Within r2SCAN, ordered In₀.₂₅Al₀.₇₅As [Amm2] is found to have a theoretical smallest direct gap of 1.630 eV. Ca₂CdZnTe₄ [I4̄] was studied in LDA, where its theoretical smallest direct gap equals 1.776 eV.